Relaxed structures from a DFT study of Ni(dmap)2 adsorbed on Ni/Si-terminated NiSi(111) precovered with 13.0 Si per nm²

They can include metastable forms and reference structures, such as a clean host or a free molecule. Learned potentials proposed many of the starting structures, and made any amorphous part.

A slab (C10H24N2Ni57O2Si84), relaxed in rev-vdW-DF2 with the first 68 atoms held:
179
Lattice="12.7812 0 0 -2.3901 12.0786 0 0 0 30" pbc="T T F"
Si 12.391 1.375 6
Si 5.402 4.395 6
Si 11.195 7.415 6
Si 4.207 10.434 6
Ni 7.761 0.351 6.214
Ni 0.773 3.371 6.214
Ni 6.566 6.391 6.214
Ni -0.422 9.41 6.214
Si 2.795 2.331 6.349
Si 8.588 5.351 6.349
Si 1.6 8.37 6.349
Si 7.393 11.39 6.349
Si 8.068 2.721 6.425
Si 1.08 5.741 6.425
Si 6.873 8.76 6.425
Si -0.115 11.78 6.425
Ni 10.09 1.681 6.56
Ni 3.102 4.701 6.56
Ni 8.895 7.721 6.56
Ni 1.907 10.74 6.56
Si 5.46 0.657 6.774
Si 11.253 3.677 6.774
Si 4.265 6.697 6.774
Si 10.058 9.716 6.774
Ni 4.741 2.824 7.511
Ni 10.534 5.844 7.511
Ni 3.546 8.863 7.511
Ni 9.339 11.883 7.511
Ni 1.213 1.257 7.78
Ni 7.007 4.277 7.78
Ni 0.018 7.296 7.78
Ni 5.811 10.316 7.78
Si 7.483 0.404 8.517
Si 0.494 3.424 8.517
Si 6.288 6.443 8.517
Si -0.701 9.463 8.517
Ni 8.646 2.4 8.731
Ni 1.658 5.42 8.731
Ni 7.451 8.439 8.731
Ni 0.463 11.459 8.731
Si 10.668 1.36 8.866
Si 3.16 1.75 8.942
Si 3.68 4.379 8.866
Si 8.953 4.77 8.942
Si 9.473 7.399 8.866
Si 1.965 7.789 8.942
Si 2.485 10.419 8.866
Si 7.758 10.809 8.942
Ni 5.182 0.71 9.077
Ni 10.975 3.73 9.077
Ni 3.987 6.749 9.077
Ni 9.78 9.769 9.077
Si 6.345 2.706 9.291
Si -0.643 5.725 9.291
Si 5.15 8.745 9.291
Si -1.838 11.765 9.291
Ni -0.167 1.853 10.028
Ni 5.627 4.873 10.028
Ni -1.362 7.892 10.028
Ni 4.432 10.912 10.028
Ni 9.087 0.286 10.296
Ni 2.099 3.305 10.296
Ni 7.892 6.325 10.296
Ni 0.903 9.345 10.296
Si 8.368 2.453 11.033
Si 1.38 5.472 11.033
Si 7.173 8.492 11.033
Si 0.185 11.512 11.033
Ni 9.525 4.469 11.248
Ni 8.328 10.502 11.246
Ni 3.724 1.466 11.294
Ni 2.503 7.507 11.299
Si 5.749 0.402 11.362
Si 11.546 3.401 11.36
Si 4.518 6.424 11.368
Si 9.85 6.814 11.442
Si 10.333 9.438 11.366
Si 11.044 0.765 11.476
Si 4.04 3.8 11.503
Si 2.848 9.845 11.471
Ni -0.945 5.753 11.619
Ni 4.851 8.785 11.64
Ni -2.119 11.816 11.617
Ni 6.053 2.754 11.655
Si 7.238 4.737 11.744
Si 1.448 1.744 11.8
Si 0.224 7.767 11.822
Si 6.032 10.779 11.759
Ni 7.712 0.867 12.548
Ni 6.48 6.899 12.516
Ni -0.526 9.918 12.518
Ni 0.692 3.933 12.566
Ni 8.755 8.335 12.731
Ni 9.967 2.301 12.781
Ni 2.944 5.346 12.812
Ni 1.767 11.402 12.774
Si 7.957 10.452 13.549
Si 9.161 4.332 13.579
Si 3.373 1.309 13.714
Si 2.179 7.369 13.698
Ni 10.267 6.407 13.82
Ni 11.536 0.452 13.921
Si 11.863 2.836 13.89
Si 4.873 5.778 13.889
Ni 3.357 9.439 13.887
Si -1.47 11.458 13.936
Si 3.692 11.818 13.872
Si 6.708 2.289 14.03
Ni 4.52 3.395 13.969
Ni 6.847 4.624 13.974
Si -0.36 5.446 14.018
Si 5.521 8.393 13.971
Si 10.572 8.884 14.026
Ni 5.692 10.699 14.025
Ni 1.086 1.726 14.052
Ni -0.167 7.789 14.12
Si 7.978 6.787 14.249
Si 1.044 9.88 14.292
Si 9.207 0.801 14.367
Si 2.147 3.889 14.403
Si 9.452 10.729 15.473
Si 7.964 3.9 15.853
Si 9.965 5.28 15.874
Si 3.116 8.301 15.922
Si 6.946 10.074 15.887
Si 12.353 1.424 16.014
Si 4.235 2.24 15.969
Si 11.919 3.925 16.039
Si 5.515 4.436 16.043
Si 1.005 7.1 16.015
Si 4.362 10.462 16.043
Si -0.29 10.79 16.034
Si 6.125 0.767 16.067
Si 2.075 1.126 16.056
Si 5.05 6.864 16.064
Si 7.319 7.766 16.316
Si -1.028 8.475 16.294
Si 8.333 1.621 16.466
Si 1.326 4.766 16.54
Si 9.669 7.354 17.054
H 9.041 10.027 17.995
H 8.014 5.196 18.289
H 10.332 5.17 18.552
H 6.825 9.998 18.702
O 9.746 7.147 18.839
H -0.384 6.49 18.865
C 9.378 10.223 19.021
H 6.441 5.282 19.112
H 4.666 8.95 19.058
C 7.492 4.988 19.231
H 10.384 9.804 19.159
H 9.411 11.318 19.165
H 7.557 3.904 19.445
C 10.368 5.926 19.359
C -0.971 6.185 19.743
C 7.063 10.139 19.77
Ni 8.179 7.683 19.896
N 8.442 9.606 19.977
H 4.306 10.404 20.035
H 7.036 11.225 19.988
H -0.513 5.27 20.149
C 4.685 9.37 20.076
N 8.085 5.775 20.334
C 9.522 5.458 20.538
H -0.914 6.98 20.503
C 6.106 9.323 20.63
H 9.657 4.369 20.691
O 6.573 7.987 20.675
H 4.013 8.776 20.711
H 6.298 5.812 21.442
C 8.921 9.89 21.354
H 9.837 5.977 21.456
H 9.932 9.478 21.471
H 8.958 10.984 21.514
C 7.336 5.494 21.578
H 6.093 9.744 21.663
H 7.384 4.413 21.801
H 8.253 9.429 22.089
H 7.771 6.067 22.405

A slab (C10H24N2Ni57O2Si84), relaxed in rev-vdW-DF2 with the first 68 atoms held:
179
Lattice="12.7812 0 0 -2.3901 12.0786 0 0 0 30" pbc="T T F"
Si 12.391 1.375 6
Si 5.402 4.395 6
Si 11.195 7.415 6
Si 4.207 10.434 6
Ni 7.761 0.351 6.214
Ni 0.773 3.371 6.214
Ni 6.566 6.391 6.214
Ni -0.422 9.41 6.214
Si 2.795 2.331 6.349
Si 8.588 5.351 6.349
Si 1.6 8.37 6.349
Si 7.393 11.39 6.349
Si 8.068 2.721 6.425
Si 1.08 5.741 6.425
Si 6.873 8.76 6.425
Si -0.115 11.78 6.425
Ni 10.09 1.681 6.56
Ni 3.102 4.701 6.56
Ni 8.895 7.721 6.56
Ni 1.907 10.74 6.56
Si 5.46 0.657 6.774
Si 11.253 3.677 6.774
Si 4.265 6.697 6.774
Si 10.058 9.716 6.774
Ni 4.741 2.824 7.511
Ni 10.534 5.844 7.511
Ni 3.546 8.863 7.511
Ni 9.339 11.883 7.511
Ni 1.213 1.257 7.78
Ni 7.007 4.277 7.78
Ni 0.018 7.296 7.78
Ni 5.811 10.316 7.78
Si 7.483 0.404 8.517
Si 0.494 3.424 8.517
Si 6.288 6.443 8.517
Si -0.701 9.463 8.517
Ni 8.646 2.4 8.731
Ni 1.658 5.42 8.731
Ni 7.451 8.439 8.731
Ni 0.463 11.459 8.731
Si 10.668 1.36 8.866
Si 3.16 1.75 8.942
Si 3.68 4.379 8.866
Si 8.953 4.77 8.942
Si 9.473 7.399 8.866
Si 1.965 7.789 8.942
Si 2.485 10.419 8.866
Si 7.758 10.809 8.942
Ni 5.182 0.71 9.077
Ni 10.975 3.73 9.077
Ni 3.987 6.749 9.077
Ni 9.78 9.769 9.077
Si 6.345 2.706 9.291
Si -0.643 5.725 9.291
Si 5.15 8.745 9.291
Si -1.838 11.765 9.291
Ni -0.167 1.853 10.028
Ni 5.627 4.873 10.028
Ni -1.362 7.892 10.028
Ni 4.432 10.912 10.028
Ni 9.087 0.286 10.296
Ni 2.099 3.305 10.296
Ni 7.892 6.325 10.296
Ni 0.903 9.345 10.296
Si 8.368 2.453 11.033
Si 1.38 5.472 11.033
Si 7.173 8.492 11.033
Si 0.185 11.512 11.033
Ni 8.329 10.501 11.247
Ni 3.725 1.467 11.293
Ni 9.525 4.471 11.253
Ni 2.504 7.506 11.296
Si 5.749 0.404 11.361
Si 11.545 3.399 11.362
Si 4.517 6.423 11.366
Si 9.848 6.817 11.434
Si 10.334 9.438 11.367
Si 11.045 0.764 11.481
Si 4.043 3.797 11.503
Si 2.85 9.844 11.47
Ni -0.947 5.751 11.613
Ni 4.854 8.786 11.646
Ni -2.119 11.816 11.623
Ni 6.057 2.754 11.66
Si 7.238 4.736 11.743
Si 1.45 1.743 11.8
Si 0.225 7.766 11.819
Si 6.034 10.778 11.754
Ni 7.711 0.866 12.546
Ni 6.477 6.896 12.514
Ni -0.528 9.919 12.521
Ni 0.694 3.931 12.566
Ni 8.753 8.334 12.731
Ni 9.966 2.301 12.784
Ni 2.942 5.341 12.809
Ni 1.768 11.401 12.768
Si 7.967 10.461 13.549
Si 9.154 4.324 13.59
Si 3.372 1.306 13.71
Si 2.181 7.368 13.692
Ni 10.262 6.406 13.796
Ni 11.538 0.441 13.945
Si 11.865 2.827 13.888
Si 4.872 5.769 13.88
Ni 3.362 9.437 13.89
Si 3.688 11.823 13.871
Ni 4.524 3.385 13.97
Ni 6.843 4.611 13.974
Si -0.37 5.451 13.997
Si 5.52 8.382 13.979
Si 10.575 8.877 14.025
Ni 5.686 10.701 14.013
Si -1.476 11.449 13.953
Ni 1.085 1.718 14.053
Si 6.74 2.283 14.059
Ni -0.159 7.788 14.114
Si 7.975 6.772 14.238
Si 1.052 9.882 14.285
Si 9.207 0.795 14.361
Si 2.148 3.886 14.408
Si 9.449 10.7 15.51
Si 6.926 9.989 15.828
Si 7.941 3.953 15.897
Si 9.975 5.29 15.855
Si 3.116 8.297 15.92
Si 12.353 1.435 16.023
Si 4.233 2.237 15.97
Si 11.932 3.94 16.022
Si 5.497 4.433 16.048
Si 5.035 6.852 16.047
Si 1.02 7.079 16.008
Si 4.371 10.451 16.049
Si -0.265 10.795 16.033
Si 6.109 0.749 16.074
Si 2.074 1.129 16.058
Si 7.329 7.706 16.32
Si -0.976 8.482 16.277
Si 8.298 1.65 16.426
Si 1.343 4.753 16.564
Si 9.729 7.394 16.996
H 8.458 9.902 18.124
H 11.362 5.708 18.382
H 9.264 4.658 18.543
H 7.145 5.515 18.692
O 9.977 7.226 18.764
H 10.617 9.732 19.001
H 6.995 9.76 19.141
C 8.022 10.14 19.102
C 10.733 6.058 19.221
H 8.018 11.24 19.219
C 9.669 5.008 19.505
C 7.228 5.183 19.736
H 7.139 4.082 19.772
H 10.078 4.131 20.033
H -0.417 7.209 20.023
C 10.247 9.989 20.002
Ni 8.661 7.572 20.132
H 10.282 11.087 20.122
N 8.853 9.514 20.161
H 6.432 5.649 20.33
N 8.539 5.612 20.292
C -1.142 6.459 20.37
H -0.581 5.581 20.726
H 10.885 9.516 20.758
H 6.26 9.447 21.138
H 11.068 6.886 21.209
O 7.413 7.738 21.44
C 8.336 9.895 21.513
H 8.173 10.989 21.552
C 8.618 5.191 21.713
H 8.474 4.099 21.779
C 7.091 9.069 21.776
H 9.602 5.451 22.122
H 9.107 9.618 22.25
H 7.842 5.718 22.277
C 6.644 9.144 23.23
H 5.774 8.491 23.383
H 6.357 10.17 23.507
H 7.453 8.805 23.895

A slab (C10H24N2Ni57O2Si84), relaxed in rev-vdW-DF2 with the first 68 atoms held:
179
Lattice="12.7812 0 0 -2.3901 12.0786 0 0 0 30" pbc="T T F"
Si 12.391 1.375 6
Si 5.402 4.395 6
Si 11.195 7.415 6
Si 4.207 10.434 6
Ni 7.761 0.351 6.214
Ni 0.773 3.371 6.214
Ni 6.566 6.391 6.214
Ni -0.422 9.41 6.214
Si 2.795 2.331 6.349
Si 8.588 5.351 6.349
Si 1.6 8.37 6.349
Si 7.393 11.39 6.349
Si 8.068 2.721 6.425
Si 1.08 5.741 6.425
Si 6.873 8.76 6.425
Si -0.115 11.78 6.425
Ni 10.09 1.681 6.56
Ni 3.102 4.701 6.56
Ni 8.895 7.721 6.56
Ni 1.907 10.74 6.56
Si 5.46 0.657 6.774
Si 11.253 3.677 6.774
Si 4.265 6.697 6.774
Si 10.058 9.716 6.774
Ni 4.741 2.824 7.511
Ni 10.534 5.844 7.511
Ni 3.546 8.863 7.511
Ni 9.339 11.883 7.511
Ni 1.213 1.257 7.78
Ni 7.007 4.277 7.78
Ni 0.018 7.296 7.78
Ni 5.811 10.316 7.78
Si 7.483 0.404 8.517
Si 0.494 3.424 8.517
Si 6.288 6.443 8.517
Si -0.701 9.463 8.517
Ni 8.646 2.4 8.731
Ni 1.658 5.42 8.731
Ni 7.451 8.439 8.731
Ni 0.463 11.459 8.731
Si 10.668 1.36 8.866
Si 3.16 1.75 8.942
Si 3.68 4.379 8.866
Si 8.953 4.77 8.942
Si 9.473 7.399 8.866
Si 1.965 7.789 8.942
Si 2.485 10.419 8.866
Si 7.758 10.809 8.942
Ni 5.182 0.71 9.077
Ni 10.975 3.73 9.077
Ni 3.987 6.749 9.077
Ni 9.78 9.769 9.077
Si 6.345 2.706 9.291
Si -0.643 5.725 9.291
Si 5.15 8.745 9.291
Si -1.838 11.765 9.291
Ni -0.167 1.853 10.028
Ni 5.627 4.873 10.028
Ni -1.362 7.892 10.028
Ni 4.432 10.912 10.028
Ni 9.087 0.286 10.296
Ni 2.099 3.305 10.296
Ni 7.892 6.325 10.296
Ni 0.903 9.345 10.296
Si 8.368 2.453 11.033
Si 1.38 5.472 11.033
Si 7.173 8.492 11.033
Si 0.185 11.512 11.033
Ni 8.329 10.5 11.242
Ni 3.724 1.467 11.293
Ni 9.524 4.469 11.25
Ni 2.504 7.507 11.297
Si 5.749 0.404 11.36
Si 11.544 3.401 11.36
Si 4.523 6.426 11.366
Si 9.848 6.814 11.444
Si 10.333 9.436 11.37
Si 11.045 0.764 11.479
Si 4.043 3.8 11.5
Si 2.85 9.844 11.47
Ni -0.947 5.752 11.617
Ni 4.854 8.786 11.645
Ni -2.119 11.815 11.619
Ni 6.055 2.755 11.656
Si 7.24 4.737 11.745
Si 1.448 1.743 11.799
Si 0.225 7.767 11.823
Si 6.032 10.779 11.755
Ni 7.712 0.867 12.546
Ni 6.484 6.9 12.522
Ni -0.527 9.919 12.522
Ni 0.692 3.932 12.563
Ni 8.752 8.33 12.735
Ni 9.966 2.303 12.781
Ni 2.943 5.347 12.805
Ni 1.768 11.402 12.77
Si 7.962 10.466 13.536
Si 9.163 4.333 13.594
Si 3.372 1.307 13.71
Si 2.181 7.37 13.697
Ni 10.264 6.41 13.828
Ni 11.541 0.448 13.933
Si 11.862 2.834 13.887
Si 4.873 5.775 13.878
Ni 3.362 9.44 13.888
Si -1.463 11.461 13.943
Si 3.69 11.823 13.872
Si 6.726 2.286 14.042
Ni 4.521 3.39 13.959
Ni 6.848 4.617 13.972
Si -0.365 5.453 14.005
Si 5.521 8.387 13.979
Si 10.577 8.875 14.027
Ni 5.692 10.703 14.019
Ni 1.086 1.727 14.052
Ni -0.161 7.794 14.125
Si 7.977 6.783 14.264
Si 1.052 9.885 14.289
Si 9.208 0.801 14.364
Si 2.15 3.891 14.398
Si 9.459 10.692 15.463
Si 6.95 9.999 15.832
Si 7.959 3.939 15.878
Si 9.969 5.309 15.904
Si 3.12 8.3 15.921
Si 12.352 1.437 16.017
Si 4.233 2.24 15.963
Si 11.926 3.941 16.022
Si 5.497 4.436 16.017
Si 5.048 6.863 16.048
Si 1.021 7.091 16.016
Si 4.369 10.459 16.04
Si -0.268 10.799 16.034
Si 6.117 0.763 16.07
Si 2.073 1.133 16.059
Si -0.978 8.49 16.305
Si 8.314 1.644 16.443
Si 7.348 7.721 16.366
Si 1.344 4.757 16.542
Si 9.721 7.416 17.062
H 8.818 10.37 17.989
H 6.937 5.091 18.313
H -1.073 5.502 18.38
H 5.45 8.778 18.45
H 6.6 10.757 18.588
H 9.184 4.881 18.659
O 9.711 7.457 18.862
C 9 10.459 19.067
H -0.451 6.872 19.332
H 9.998 10.061 19.295
H 8.957 11.528 19.342
C 6.807 5.065 19.402
C -1.117 5.998 19.36
Ni 7.902 7.751 19.547
C 5.618 9.036 19.52
H 3.792 10.198 19.609
C 6.596 10.226 19.553
H 6.827 4.014 19.742
C 9.235 5.282 19.686
H 5.85 5.535 19.66
C 10.255 6.408 19.727
N 7.981 9.695 19.812
N 7.895 5.837 20.039
H -0.731 5.292 20.111
H 3.6 8.482 20.051
C 4.264 9.354 20.136
O 6.213 7.942 20.19
H 6.346 10.958 20.341
H 9.5 4.452 20.364
H 10.264 6.867 20.733
H 4.375 9.613 21.201
C 8.286 9.789 21.264
C 7.701 5.814 21.511
H 9.269 9.338 21.459
H 8.316 10.853 21.565
H 6.76 6.325 21.745
H 7.51 9.264 21.832
H 7.665 4.768 21.863
H 8.53 6.333 22.009

A slab (C10H24N2Ni57O2Si84), relaxed in rev-vdW-DF2 with the first 68 atoms held:
179
Lattice="12.7812 0 0 -2.3901 12.0786 0 0 0 30" pbc="T T F"
Si 12.391 1.375 6
Si 5.402 4.395 6
Si 11.195 7.415 6
Si 4.207 10.434 6
Ni 7.761 0.351 6.214
Ni 0.773 3.371 6.214
Ni 6.566 6.391 6.214
Ni -0.422 9.41 6.214
Si 2.795 2.331 6.349
Si 8.588 5.351 6.349
Si 1.6 8.37 6.349
Si 7.393 11.39 6.349
Si 8.068 2.721 6.425
Si 1.08 5.741 6.425
Si 6.873 8.76 6.425
Si -0.115 11.78 6.425
Ni 10.09 1.681 6.56
Ni 3.102 4.701 6.56
Ni 8.895 7.721 6.56
Ni 1.907 10.74 6.56
Si 5.46 0.657 6.774
Si 11.253 3.677 6.774
Si 4.265 6.697 6.774
Si 10.058 9.716 6.774
Ni 4.741 2.824 7.511
Ni 10.534 5.844 7.511
Ni 3.546 8.863 7.511
Ni 9.339 11.883 7.511
Ni 1.213 1.257 7.78
Ni 7.007 4.277 7.78
Ni 0.018 7.296 7.78
Ni 5.811 10.316 7.78
Si 7.483 0.404 8.517
Si 0.494 3.424 8.517
Si 6.288 6.443 8.517
Si -0.701 9.463 8.517
Ni 8.646 2.4 8.731
Ni 1.658 5.42 8.731
Ni 7.451 8.439 8.731
Ni 0.463 11.459 8.731
Si 10.668 1.36 8.866
Si 3.16 1.75 8.942
Si 3.68 4.379 8.866
Si 8.953 4.77 8.942
Si 9.473 7.399 8.866
Si 1.965 7.789 8.942
Si 2.485 10.419 8.866
Si 7.758 10.809 8.942
Ni 5.182 0.71 9.077
Ni 10.975 3.73 9.077
Ni 3.987 6.749 9.077
Ni 9.78 9.769 9.077
Si 6.345 2.706 9.291
Si -0.643 5.725 9.291
Si 5.15 8.745 9.291
Si -1.838 11.765 9.291
Ni -0.167 1.853 10.028
Ni 5.627 4.873 10.028
Ni -1.362 7.892 10.028
Ni 4.432 10.912 10.028
Ni 9.087 0.286 10.296
Ni 2.099 3.305 10.296
Ni 7.892 6.325 10.296
Ni 0.903 9.345 10.296
Si 8.368 2.453 11.033
Si 1.38 5.472 11.033
Si 7.173 8.492 11.033
Si 0.185 11.512 11.033
Ni 9.525 4.469 11.248
Ni 8.329 10.502 11.246
Ni 3.724 1.466 11.294
Ni 2.503 7.507 11.299
Si 5.749 0.402 11.362
Si 11.546 3.401 11.361
Si 4.519 6.424 11.368
Si 9.849 6.815 11.441
Si 10.334 9.438 11.366
Si 11.045 0.765 11.476
Si 4.041 3.8 11.503
Si 2.848 9.845 11.471
Ni -0.945 5.752 11.618
Ni 4.851 8.785 11.641
Ni -2.119 11.816 11.618
Ni 6.054 2.754 11.655
Si 7.238 4.737 11.743
Si 1.448 1.744 11.8
Si 0.224 7.767 11.822
Si 6.032 10.779 11.759
Ni 7.712 0.867 12.548
Ni 6.48 6.899 12.516
Ni -0.526 9.918 12.519
Ni 0.693 3.933 12.566
Ni 8.755 8.335 12.732
Ni 9.967 2.301 12.781
Ni 2.944 5.346 12.812
Ni 1.767 11.401 12.774
Si 7.958 10.455 13.548
Si 9.162 4.332 13.579
Si 3.374 1.308 13.714
Si 2.179 7.369 13.698
Ni 10.267 6.406 13.82
Ni 11.537 0.451 13.922
Si 11.863 2.835 13.89
Si 4.874 5.777 13.889
Ni 3.358 9.438 13.888
Si -1.469 11.459 13.937
Si 3.692 11.818 13.872
Si 6.71 2.288 14.031
Ni 4.521 3.394 13.969
Ni 6.847 4.623 13.973
Si -0.361 5.447 14.016
Si 5.522 8.392 13.973
Si 10.572 8.884 14.026
Ni 5.693 10.699 14.025
Ni 1.086 1.726 14.053
Ni -0.167 7.79 14.12
Si 7.979 6.785 14.248
Si 1.045 9.88 14.292
Si 9.208 0.8 14.366
Si 2.147 3.889 14.404
Si 9.453 10.726 15.473
Si 7.964 3.902 15.852
Si 9.967 5.28 15.874
Si 3.116 8.3 15.922
Si 6.946 10.065 15.882
Si 12.354 1.425 16.015
Si 4.237 2.239 15.97
Si 11.922 3.927 16.038
Si 5.516 4.435 16.044
Si 1.005 7.098 16.014
Si 4.364 10.46 16.044
Si -0.289 10.789 16.034
Si 6.125 0.764 16.068
Si 2.076 1.125 16.056
Si 5.049 6.861 16.063
Si 7.321 7.759 16.316
Si -1.026 8.475 16.294
Si 8.332 1.622 16.461
Si 1.33 4.764 16.544
Si 9.673 7.353 17.055
H 9.005 10.014 17.995
H 8.055 5.169 18.297
H 10.381 5.184 18.554
H 6.792 9.951 18.708
O 9.755 7.149 18.84
H -0.364 6.544 18.875
C 9.342 10.219 19.019
H 6.479 5.244 19.117
H 4.652 8.868 19.071
C 7.532 4.959 19.237
H 10.354 9.816 19.157
H 9.359 11.316 19.16
C 10.399 5.939 19.361
H 7.606 3.877 19.454
C -0.947 6.228 19.752
C 7.029 10.1 19.774
Ni 8.186 7.663 19.904
N 8.418 9.591 19.98
H 6.984 11.186 19.988
C 4.665 9.288 20.089
H 4.264 10.313 20.051
H -0.472 5.322 20.159
N 8.118 5.753 20.34
C 9.56 5.453 20.539
H -0.91 7.024 20.512
C 6.087 9.27 20.64
H 9.709 4.365 20.685
O 6.579 7.943 20.69
H 4.008 8.679 20.726
C 8.895 9.888 21.355
H 6.334 5.762 21.452
H 9.87 5.971 21.46
H 9.911 9.489 21.472
H 8.918 10.982 21.51
C 7.377 5.459 21.585
H 6.069 9.695 21.67
H 7.441 4.379 21.807
H 8.234 9.422 22.093
H 7.805 6.037 22.413

A slab (Ni56Si84), relaxed in rev-vdW-DF2 with the first 68 atoms held:
140
Lattice="12.7812 0 0 -2.3901 12.0786 0 0 0 30" pbc="T T F"
Si 12.391 1.375 6
Si 5.402 4.395 6
Si 11.195 7.415 6
Si 4.207 10.434 6
Ni 7.761 0.351 6.214
Ni 0.773 3.371 6.214
Ni 6.566 6.391 6.214
Ni -0.422 9.41 6.214
Si 2.795 2.331 6.349
Si 8.588 5.351 6.349
Si 1.6 8.37 6.349
Si 7.393 11.39 6.349
Si 8.068 2.721 6.425
Si 1.08 5.741 6.425
Si 6.873 8.76 6.425
Si -0.115 11.78 6.425
Ni 10.09 1.681 6.56
Ni 3.102 4.701 6.56
Ni 8.895 7.721 6.56
Ni 1.907 10.74 6.56
Si 5.46 0.657 6.774
Si 11.253 3.677 6.774
Si 4.265 6.697 6.774
Si 10.058 9.716 6.774
Ni 4.741 2.824 7.511
Ni 10.534 5.844 7.511
Ni 3.546 8.863 7.511
Ni 9.339 11.883 7.511
Ni 1.213 1.257 7.78
Ni 7.007 4.277 7.78
Ni 0.018 7.296 7.78
Ni 5.811 10.316 7.78
Si 7.483 0.404 8.517
Si 0.494 3.424 8.517
Si 6.288 6.443 8.517
Si -0.701 9.463 8.517
Ni 8.646 2.4 8.731
Ni 1.658 5.42 8.731
Ni 7.451 8.439 8.731
Ni 0.463 11.459 8.731
Si 10.668 1.36 8.866
Si 3.16 1.75 8.942
Si 3.68 4.379 8.866
Si 8.953 4.77 8.942
Si 9.473 7.399 8.866
Si 1.965 7.789 8.942
Si 2.485 10.419 8.866
Si 7.758 10.809 8.942
Ni 5.182 0.71 9.077
Ni 10.975 3.73 9.077
Ni 3.987 6.749 9.077
Ni 9.78 9.769 9.077
Si 6.345 2.706 9.291
Si -0.643 5.725 9.291
Si 5.15 8.745 9.291
Si -1.838 11.765 9.291
Ni -0.167 1.853 10.028
Ni 5.627 4.873 10.028
Ni -1.362 7.892 10.028
Ni 4.432 10.912 10.028
Ni 9.087 0.286 10.296
Ni 2.099 3.305 10.296
Ni 7.892 6.325 10.296
Ni 0.903 9.345 10.296
Si 8.368 2.453 11.033
Si 1.38 5.472 11.033
Si 7.173 8.492 11.033
Si 0.185 11.512 11.033
Ni 3.725 1.47 11.29
Ni 9.524 4.468 11.253
Ni 2.505 7.505 11.28
Ni 8.328 10.511 11.251
Si 5.75 0.407 11.354
Si 11.542 3.399 11.362
Si 4.505 6.418 11.355
Si 10.326 9.428 11.376
Si 11.044 0.771 11.486
Si 4.048 3.795 11.501
Si 9.854 6.797 11.476
Si 2.852 9.841 11.468
Ni -0.944 5.747 11.618
Ni 4.855 8.786 11.64
Ni -2.12 11.808 11.63
Ni 6.063 2.752 11.663
Si 7.251 4.727 11.746
Si 1.448 1.739 11.799
Si 0.228 7.764 11.831
Si 6.039 10.774 11.754
Ni 7.715 0.859 12.535
Ni 6.459 6.886 12.481
Ni -0.528 9.916 12.515
Ni 0.69 3.934 12.561
Ni 8.74 8.327 12.707
Ni 9.966 2.316 12.79
Ni 2.943 5.344 12.802
Ni 1.773 11.405 12.752
Si 9.176 4.346 13.633
Si 7.974 10.431 13.574
Si 3.372 1.304 13.703
Si 2.184 7.381 13.67
Ni 11.541 0.434 13.942
Si 11.87 2.83 13.887
Si 4.871 5.77 13.876
Ni 3.382 9.432 13.882
Si 3.69 11.822 13.858
Ni 1.086 1.712 14.05
Ni 4.533 3.377 13.966
Ni 6.843 4.612 13.975
Si -0.332 5.457 14.044
Ni 10.244 6.478 13.98
Si 5.569 8.386 13.988
Ni 5.691 10.701 14.012
Si -1.487 11.433 13.955
Si 6.782 2.279 14.075
Ni -0.144 7.814 14.132
Si 10.539 8.862 14.084
Si 7.921 6.765 14.21
Si 9.216 0.781 14.343
Si 1.068 9.885 14.268
Si 2.156 3.876 14.385
Si 9.427 10.711 15.555
Si 7.888 3.95 15.932
Si 9.964 5.157 15.946
Si 3.159 8.286 15.903
Si 6.915 10.049 15.894
Si 12.366 1.417 16.019
Si 4.232 2.231 15.965
Si 11.956 3.895 16.045
Si 1.073 7.091 16.019
Si 4.366 10.438 16.043
Si -0.236 10.818 16.007
Si 6.071 0.706 16.069
Si 2.076 1.141 16.064
Si 5.467 4.413 16.058
Si 5.026 6.812 16.056
Si 9.766 7.514 16.29
Si 7.265 7.739 16.282
Si 8.234 1.643 16.358
Si -0.798 8.514 16.403
Si 1.351 4.757 16.517
